Calculated properties

DFT-r2SCAN predicts that the (01-13) surface of Ir2Pd (P-3m1) has a WF of 4.91 eV.
r2SCAN+rVV10 gives the (001) surface of vulcanite CuTe (Pmmn) a WF of 4.66 eV.